DFT results

compound & theory & reaction energy with a CF radical [eV] \\
\hline
free (H$_3$C)$_3$Si-OCF$_3$ & ωB97M-V (Psi4, def2-TZVPD, basis: def2-QZVPPD) & -2.161 \\
free HF$_2$Si-OSiF$_3$ & MP2 (Psi4, basis: cc-pwCVTZ) & -1.224 \\